Simulation summary

CsNa2SbSeS3 (Cm)
functional: SOGGA11
remark: doubtful: it includes the strain energy of another functional's geometry
energy of mixing from CsNa2SbSe4 and CsNa2SbS4 in the I-42m structure: 4.872 meV/atom